According to r2SCAN, La$_2$NiIn$_8$ in P4/mmm, tetragonal has a real part of the dielectric function at 633 nm of -11 and an ε$_2$ at 633 nm of 28.